First-principles data

r2SCAN gives Ca₅CuAg₄ [P4/mmm, #123] a 3d-projected electron count per Cu site in the occupied bands of 9.9, a band center ε_3d − E_F of occupied Cu states of -2.79 eV, a 4d-projected electron count per Ag site in the occupied bands of 9.9 and a band center ε_4d − E_F of occupied Ag states of -5.07 eV. r2SCAN gives Ba₄PtTi₂O₁₀ [Cmce, #64] a 2p-projected electron count per O site in the occupied bands of 5.1 and an occupied O 2p band center relative to the valence band maximum of -2.61 eV. r2SCAN predicts that ZrNiRhIr [Pmmm] has an absorptive part ε_2 of the interband dielectric function averaged from 800 to 2500 nm of 36. r2SCAN gives Zr₅Ge₃ [P6₃/mcm, #193] an average Zr Bader charge of 1.13 e and an average Ge Bader charge of -1.89 e. r2SCAN+U predicts that Ca₂YMoO₆ [P2₁/c, #14] has a d_NN(Mo–O) of 1.92 angstrom, a d_NN(Y–O) of 2.22 angstrom and a d_NN(Ca–O) of 2.31 angstrom. r2SCAN+rVV10 gives NbMoS4 [P-6m2] a maximum spin moment within an atomic sphere of 0.38 μB. HSE06 predicts that Ba₂NpVS₆ [C2/m, #12] has a calculated band gap of 0.99 eV. r2SCAN predicts that Na₃Ti₂VSe₆ [C2/m, #12] has a formation enthalpy of -1.34 eV/atom.